First-principles data

Compound & Symmetry & Case & Method & Remark & Surface energy σ [J/m²] \\
\hline
trigonal ordered Cd$_{0.25}$Zn$_{0.75}$S(11-20) slab & P3m1, No. 156 & 5.9 Å thick film & PBE+D3(BJ) & doubtful: it includes the strain energy of another functional's geometry & 0.70 \\